K2PbSeTe [P21/m] by PBEsol+D3(BJ) -> direction-averaged hole mass mh (harmonic mean) 0.662 m_e
AgAlSnSe₄ [No. 74] by DFT-r2SCAN (remark: doubtful: the gap is so narrow that the bands may be inverted) -> direction-averaged hole mass mh (harmonic mean) 0.544 m_e
rutile titanium dioxide [No. 136] by revTPSS -> direction-averaged hole mass mh (harmonic mean) 2.882 m_e [experiment: TiO2 (anatase, I41/amd): hole mass = 0.8 m_e]
ordered Sn₁.₅SiGe₀.₅N₄ [No. 8] by rev-vdW-DF2 -> direction-averaged hole mass mh (harmonic mean) 0.705 m_e
Sb4Te3SeBr4 [P3m1] by DFT-r2SCAN -> direction-averaged hole mass mh (harmonic mean) 0.850 m_e
SrZnOTe [No. 186] by N12 -> direction-averaged hole mass mh (harmonic mean) 0.318 m_e
LaCrCl₆ [No. 225] by r2SCAN+rVV10 -> direction-averaged hole mass mh (harmonic mean) 3.252 m_e, maximum atom-resolved spin moment 2.770 μ_B
Cs2Cu2Cd2Se3S [Cm] by DFT-PBEsol -> direction-averaged hole mass mh (harmonic mean) 1.063 m_e, largest normal-mode wavenumber at the simulation cell's Brillouin-zone center 377.2 cm-1